Computed values

1. Mo in Im-3m, no. 229, free-standing 0.73 nm thick (111) film, 8 atomic layers thick, top surface covered by an ordered nitrogen overlayer at 5.8 atoms nm⁻²: RPBE on rescaled r²SCAN geometries (remark: not checked against measurements) surface binding energy per adsorbed N atom with respect to ½ N2 (negative if favourable, not ZPE-corrected) -1.31 eV
2. MgO in Fm-3m, B on O's site: DD-RSH-CAM nearest-neighbour distance dNN of B (neighbour: O), charge +5 1.35 Å, Δr(B) from the lattice site, q = +5 2.09 Å, nearest-neighbour distance dNN of B (neighbour: O), charge +4 1.39 Å, Δr(B) from the lattice site, q = +4 2.01 Å, nearest-neighbour distance dNN of B (neighbour: O), charge +3 1.48 Å, Δr(B) from the lattice site, q = +3 1.85 Å
3. diamond cubic Si, indium–silicon complex (In_Si–Si_i), charge 0, spin 1/2, about Cs symmetry, nucleus: Si with 4 Si at 2.35 to 2.37 Å, 2.8 Å from the atom with the most spin: PBEsol on HSE06 geometries (remark: probably depends on the cell's size; the isotropic part lacks core polarization) isotropic hyperfine interaction with the ²⁹Si nucleus -78.9 MHz, axial spin-dipolar term b of the ²⁹Si A-tensor (A∥ = a_iso + 2b) -0.01 MHz
4. fluorinated wurtzite ZnO(10-10), with 11.9 F per nm², band of the antisymmetric Zn-F stretch of F bonded to two Zn (mixed with the skeletal bend at Zn bonded to two F and two O; skeletal bend at Zn bonded to four F and O; the higher in wavenumber of 2 such; 8 modes per cell), supercell cross-section 1.3 nm²: PBEsol mean bond distance of the stretching bonds 1.937 Å
5. zinc–lutetium neutral-atom pair in isolation, state: lowest found, energy reference: free atoms: scalar-relativistic r²SCAN (remark: not checked against measurements) interatomic potential energy U(r) at r = 1.4 Å 26.48 eV, interatomic potential energy U(r) at r = 1.5 Å 17.72 eV, interatomic potential energy U(r) at r = 1.6 Å 12.03 eV, interatomic potential energy U(r) at r = 1.8 Å 5.666 eV, interatomic potential energy U(r) at r = 2 Å 2.644 eV, interatomic potential energy U(r) at r = 2.2 Å 1.102 eV
6. bare (110) face of tungsten, reaction Ru(EtCp)2 → C14H17Ru* + H* (by C-H scission; Ru(EtCp)2 = bis(ethylcyclopentadienyl)ruthenium) at a full inhibitor layer of butanethiol (bound by BuSH → C4H9* + S* + ½ H2; 2.7 per nm²), simulation cell cross-section 1.48 nm²: rev-vdW-DF2//r²SCAN+rVV10 (remark: not checked against measurements; the inhibitors move aside, over an unknown barrier) reaction energy before product desorption, relative to the separated reactants -0.02 eV
7. wurtzite GaN with 25% Sc on the cation sublattice, (0001) film, biaxial strain ε = -3%, one Ga36Sc12N48 quasirandom cell, no domain walls: r²SCAN+rVV10 (remark: this method missed its lab check) out-of-plane d33,f of a substrate-clamped film 2.12 pm/V
8. electron ionization of gaseous SnCl2(OH2) with neutral loss of SnCl2 to leave H2O⁺ and 2 free electrons: ωB97M-V//ωB97X-D3(BJ) (remark: not checked against measurements) Eth (thermochemical, 0 K) 13.14 eV